DFT results

bare Ir(111), ordered monolayer of the phosphonic acid C12H24F3O3P (R-PO(OH)2 → RPO3H* + ½ H2, R = 12,12,12-trifluorododecyl), 3.93 molecules per nm², 1 per cell by rev-vdW-DF2 (remark: this kind of calculation missed its lab check; such changes were mostly too negative) → change in work function on coating -1.09 eV
NbSi2 (space group P6222), interstitial W by r2SCAN → Bader charge of W -1.16 e, magnetic moment of W 0 μB, relaxation volume 26.3 Å³, shortest W-Si distance 2.28 Å, shortest W-Nb distance 2.58 Å